HSE06 predicts that the point defect Cr_Si in 4H-SiC (P6₃mc, no. 186) (on the quasi-cubic site of Si, net spin 3 μB at charge -1 and 4 μB at charge -2) (remark: such values missed their lab check) has a structural relaxation energy of the q = -1 state from the atomic positions of the q = -2 state of 0.34 eV, a Huang–Rhys factor S for relaxation in charge state -1 from the geometry of charge state -2 of 4.2, a ħΩ (charge -1, -1/-2 configuration coordinate) of 72 meV, a structural relaxation energy of the q = -2 state from the atomic positions of the q = -1 state of 0.33 eV, a Huang–Rhys factor S for relaxation in charge state -2 from the geometry of charge state -1 of 4.2 and a ħΩ (charge -2, -1/-2 configuration coordinate) of 70 meV.
r²SCAN predicts that O_i in the W(110)-electrode/amorphous Al₂O₃/W(110)-electrode stack with 6.2 nm⁻² of excess O (1.4 Å from the electrode's outer plane at interface 1, 8.8×10¹³ per cm²) (remark: one site in one model) has a ΔN_Bader of the electrode due to the defect (positive for electrons gained) of -1.04, a shortest bond length of the O atom, to W of 2.06 Å and a net Bader charge of the O atom of -1.25 e.